{"compound": "Sr2P7Br", "space_group": "P213", "method": "DFT-r2SCAN", "phonon free energy at 50 K [meV atom⁻¹]": 41, "phonon free energy at 100 K [meV atom⁻¹]": 36, "phonon free energy at 200 K [meV atom⁻¹]": 17, "phonon free energy at 298 K [meV atom⁻¹]": -11, "phonon free energy at 600 K [meV atom⁻¹]": -138, "phonon free energy at 1000 K [meV atom⁻¹]": -366}
{"compound": "rhombohedral Hf₂ZrN₂", "space_group": "R3̄m, No. 166", "method": "DFT-r2SCAN", "phonon free energy at 50 K [meV atom⁻¹]": 53, "phonon free energy at 100 K [meV atom⁻¹]": 51, "phonon free energy at 200 K [meV atom⁻¹]": 39, "phonon free energy at 298 K [meV atom⁻¹]": 19, "phonon free energy at 600 K [meV atom⁻¹]": -83, "phonon free energy at 1000 K [meV atom⁻¹]": -274}
{"compound": "monoclinic Na₃VF₆", "method": "r2SCAN+U", "phonon free energy at 50 K [meV atom⁻¹]": 47, "phonon free energy at 100 K [meV atom⁻¹]": 45, "phonon free energy at 200 K [meV atom⁻¹]": 32, "phonon free energy at 298 K [meV atom⁻¹]": 9, "phonon free energy at 600 K [meV atom⁻¹]": -99, "phonon free energy at 1000 K [meV atom⁻¹]": -300}
{"compound": "tetragonal LiBaZr₂F₁₁", "space_group": "I4/m, No. 87", "method": "DFT-r2SCAN", "phonon free energy at 50 K [meV atom⁻¹]": 53, "phonon free energy at 100 K [meV atom⁻¹]": 51, "phonon free energy at 200 K [meV atom⁻¹]": 40, "phonon free energy at 298 K [meV atom⁻¹]": 20, "phonon free energy at 600 K [meV atom⁻¹]": -80, "phonon free energy at 1000 K [meV atom⁻¹]": -269}
{"compound": "Cs2BeSe2", "space_group": "Cmmm", "method": "r2SCAN+rVV10", "phonon free energy at 50 K [meV atom⁻¹]": 27, "phonon free energy at 100 K [meV atom⁻¹]": 17, "phonon free energy at 200 K [meV atom⁻¹]": -17, "phonon free energy at 298 K [meV atom⁻¹]": -61, "phonon free energy at 600 K [meV atom⁻¹]": -240, "phonon free energy at 1000 K [meV atom⁻¹]": -534}
{"compound": "Ce2Ac2O7", "space_group": "Fd-3m", "method": "DFT-r2SCAN", "phonon free energy at 50 K [meV atom⁻¹]": 48, "phonon free energy at 100 K [meV atom⁻¹]": 45, "phonon free energy at 200 K [meV atom⁻¹]": 31, "phonon free energy at 298 K [meV atom⁻¹]": 9, "phonon free energy at 600 K [meV atom⁻¹]": -100, "phonon free energy at 1000 K [meV atom⁻¹]": -303}
{"compound": "hexagonal NaNbS₂", "space_group": "P6₃/mmc, No. 194", "method": "DFT-r2SCAN", "phonon free energy at 50 K [meV atom⁻¹]": 46, "phonon free energy at 100 K [meV atom⁻¹]": 44, "phonon free energy at 200 K [meV atom⁻¹]": 33, "phonon free energy at 298 K [meV atom⁻¹]": 13, "phonon free energy at 600 K [meV atom⁻¹]": -91, "phonon free energy at 1000 K [meV atom⁻¹]": -286}
{"compound": "K2CaThSe4", "space_group": "P2/m", "method": "r2SCAN+rVV10", "phonon free energy at 50 K [meV atom⁻¹]": 23, "phonon free energy at 100 K [meV atom⁻¹]": 18, "phonon free energy at 200 K [meV atom⁻¹]": -7, "phonon free energy at 298 K [meV atom⁻¹]": -42, "phonon free energy at 600 K [meV atom⁻¹]": -195, "phonon free energy at 1000 K [meV atom⁻¹]": -458}